Simulation summary

AuBrCa₂O₂ (#166) by HSE06 hybrid DFT → theoretical electronic band gap 4.13 eV